Crystal & Space group & Functional & Energy above the ground-state hull [meV per atom] & Energy of cohesion [eV/atom] & Density [g/cc] & E$_{form}$ (SOC) [eV/atom] \\
\hline
KSbBrF$_3$ & P$\bar{1}$ & r2SCAN & 0.0 & 3.59 & 3.96 & -2.353 \\